Crystal  Case  Method  Remark  Result
gas-phase dissociation TiCl3(OEt) → TiCl2(OEt) + Cl  -  PBE0-D3(BJ)//ωB97X-D3(BJ)  not checked against measurements  bond cleavage energy at 0 K 3.96 eV
wurtzite AlN with Sc on 41.7% of the cation sites  stress-free, one quasi-random Al28Sc20N48 cell, single domain  r2SCAN  uncertain, as one strain is very soft; functionals disagree widely  piezoelectric charge coefficient (d33) 33.6 pm/V